| Compound | System | Functional | Remark | Result |
|---|---|---|---|---|
| GaN | pair made of aluminum replacing gallium and phosphorus replacing nitrogen (Al_Ga–P_N), net magnetization 1 μB (q = +1), 0 μB (q = 0) | DFT (r2SCAN) | the pair isn't bound at some charges; one charge would lose its carrier to a band; depends on the cell's size; such barriers missed their lab check, and real ones can be far lower | classical capture barrier from the configuration-coordinate curves (hole capture at charge 0) 0.10 eV |
| gas-phase dissociative ionization e⁻ + MoCl3(OEt) → MoCl3⁺ + OEt + 2 e⁻ | - | CCSD(T)//ωB97X-D3(BJ) | not checked against measurements; a structure keeps a stray imaginary mode | thermochemical threshold energy at 0 K 12.37 eV |